First-principles data

r2SCAN+rVV10 run on orthorhombic CsLiPuTe3 [Cmcm] finished: magnitude of C_Q(Li) = 0.043 MHz, highest pure quadrupole resonance frequency of lithium = 0.024 MHz
r2SCAN+U run on monoclinic Cl6KLi2U [C2/c] finished: magnitude of C_Q(Li) = 0.023 MHz, highest pure quadrupole resonance frequency of lithium = 0.012 MHz
r2SCAN+rVV10 run on RbLiZnBr4 [P21/m] finished: magnitude of C_Q(Li) = 0.071 MHz, highest pure quadrupole resonance frequency of lithium = 0.039 MHz, Zn-site V_zz = -2.99 ×10²¹ V/m², Zn quadrupolar asymmetry parameter η_Q = 0.93, magnitude of C_Q(Zn) = 8.82 MHz, highest pure quadrupole resonance frequency of zinc = 2.36 MHz
r2SCAN run on rhombohedral MgScZn17 [R3m] finished: magnitude of C_Q(Mg) = 3.63 MHz, highest pure quadrupole resonance frequency of magnesium = 1.09 MHz
r2SCAN+rVV10 run on rhombohedral I2PbY2 [R-3m] finished: magnitude of C_Q(I) = 52.2 MHz, highest pure quadrupole resonance frequency of iodine = 15.7 MHz
r2SCAN run on tetragonal Co2Ge2Nd [I4/mmm] finished: magnitude of C_Q(Ge) = 43.9 MHz, highest pure quadrupole resonance frequency of germanium = 7.31 MHz
r2SCAN run on monoclinic Pd4TaV [C2/m] finished: magnitude of C_Q(V) = 2.90 MHz, highest pure quadrupole resonance frequency of vanadium = 0.613 MHz
r2SCAN run on tetragonal La4Pt4Sr [I4/m] finished: magnitude of C_Q(La) = 26.2 MHz, highest pure quadrupole resonance frequency of lanthanum = 5.61 MHz
r2SCAN+U run on trigonal NiO9Sr3Tc2 [P-3m1] finished: magnitude of C_Q(Tc) = 12.5 MHz, highest pure quadrupole resonance frequency of technetium = 2.08 MHz
r2SCAN+U run on orthorhombic MgMnO4 [C222_1] finished: magnitude of C_Q(Mn) = 45.4 MHz, highest pure quadrupole resonance frequency of manganese = 12.3 MHz
r2SCAN run on tetragonal Ge2MgPt7 [I4/mmm] finished: magnitude of C_Q(Ge) = 5.34 MHz, highest pure quadrupole resonance frequency of germanium = 0.889 MHz
r2SCAN+rVV10 run on tetragonal AgCl4Fr2 [P4/mmm] finished: magnitude of C_Q(Cl) = 29.7 MHz, highest pure quadrupole resonance frequency of chlorine = 14.9 MHz
r2SCAN+rVV10 run on trigonal CdCl6LaNa [P-31c] finished: magnitude of C_Q(Cl) = 11.7 MHz, highest pure quadrupole resonance frequency of chlorine = 6.74 MHz
r2SCAN run on PdCuAl2 [P4/mmm] finished: magnitude of C_Q(Cu) = 1.59 MHz, highest pure quadrupole resonance frequency of copper = 0.793 MHz, Al-site V_zz = -0.77 ×10²¹ V/m², Al quadrupolar asymmetry parameter η_Q = 0.65, magnitude of C_Q(Al) = 2.73 MHz, highest pure quadrupole resonance frequency of aluminum = 0.766 MHz
r2SCAN+rVV10 run on monoclinic GeNaSe3V [P2_1/m] finished: magnitude of C_Q(Ge) = 40.6 MHz, highest pure quadrupole resonance frequency of germanium = 6.77 MHz, V-site V_zz = 3.01 ×10²¹ V/m², V quadrupolar asymmetry parameter η_Q = 0.35, magnitude of C_Q(V) = 3.78 MHz, highest pure quadrupole resonance frequency of vanadium = 0.800 MHz
r2SCAN+rVV10 run on monoclinic Br2S2Th [C2/m] finished: magnitude of C_Q(Br) = 68.7 MHz, highest pure quadrupole resonance frequency of bromine = 37.4 MHz
r2SCAN run on Na4Au2SbAs [Amm2] finished: magnitude of C_Q(As) = 70.9 MHz, highest pure quadrupole resonance frequency of arsenic = 35.5 MHz
r2SCAN+rVV10 run on C14H8F16I2N2 [P-1] finished: magnitude of C_Q(I) = 2089 MHz, highest pure quadrupole resonance frequency of iodine = 627 MHz
r2SCAN run on tetragonal GePdSn2Sr [I4mm] finished: magnitude of C_Q(Ge) = 36.8 MHz, highest pure quadrupole resonance frequency of germanium = 6.13 MHz
r2SCAN+rVV10 run on monoclinic Cl4InLi [C2/m] finished: magnitude of C_Q(In) = 215 MHz, highest pure quadrupole resonance frequency of indium = 35.8 MHz
r2SCAN run on monoclinic Bi2InPd7Sb2 [C2/m] finished: magnitude of C_Q(Sb) = 216 MHz, highest pure quadrupole resonance frequency of antimony = 64.7 MHz
r2SCAN run on orthorhombic GaO7SbY2 [Imma] finished: magnitude of C_Q(Sb) = 180 MHz, highest pure quadrupole resonance frequency of antimony = 53.1 MHz
r2SCAN run on orthorhombic SrRuO3 (SRO) [Cmmm] finished: magnitude of C_Q(Ru) = 211 MHz, highest pure quadrupole resonance frequency of ruthenium = 63.3 MHz
r2SCAN run on orthorhombic GdZn2 [Imma] finished: magnitude of C_Q(Zn) = 14.2 MHz, highest pure quadrupole resonance frequency of zinc = 4.24 MHz
r2SCAN run on NbPt8Zn2 [C2/m] finished: magnitude of C_Q(Zn) = 6.45 MHz, highest pure quadrupole resonance frequency of zinc = 1.89 MHz
r2SCAN run on hexagonal OZr3 [P6_322] finished: magnitude of C_Q(O) = 0.339 MHz, highest pure quadrupole resonance frequency of oxygen = 0.102 MHz
r2SCAN run on trigonal F6LiRhSr [P312] finished: magnitude of C_Q(Sr) = 37.4 MHz, highest pure quadrupole resonance frequency of strontium = 6.23 MHz, Rh-site V_zz = -0.42 ×10²¹ V/m², Rh quadrupolar asymmetry parameter η_Q = 0.00, F-site V_zz = 13.6 ×10²¹ V/m², F quadrupolar asymmetry parameter η_Q = 0.19
r2SCAN+rVV10 run on CsInSb [C2/m] finished: magnitude of C_Q(In) = 72.9 MHz, highest pure quadrupole resonance frequency of indium = 11.1 MHz, Sb-site V_zz = -12.8 ×10²¹ V/m², Sb quadrupolar asymmetry parameter η_Q = 0.02, magnitude of C_Q(Sb) = 169 MHz, highest pure quadrupole resonance frequency of antimony = 50.6 MHz
r2SCAN+U run on monoclinic LaO8P2V [C2] finished: magnitude of C_Q(V) = 9.87 MHz, highest pure quadrupole resonance frequency of vanadium = 2.07 MHz, P-site V_zz = -1.20 ×10²¹ V/m², P quadrupolar asymmetry parameter η_Q = 0.78
r2SCAN run on hexagonal Co2Ga3Hf3Ni [P-62m] finished: magnitude of C_Q(Co) = 92.0 MHz, highest pure quadrupole resonance frequency of cobalt = 19.7 MHz, Ni-site V_zz = 4.24 ×10²¹ V/m², Ni quadrupolar asymmetry parameter η_Q = 0.00, magnitude of C_Q(Ni) = 16.6 MHz, highest pure quadrupole resonance frequency of nickel = 8.31 MHz
r2SCAN+rVV10 run on orthorhombic CaSb3Ti [Pbcm] finished: magnitude of C_Q(Ti) = 17.3 MHz, highest pure quadrupole resonance frequency of titanium = 3.70 MHz
r2SCAN run on V2H [C2/m] finished: magnitude of C_Q(H) = 0.085 MHz, highest pure quadrupole resonance frequency of hydrogen = 0.064 MHz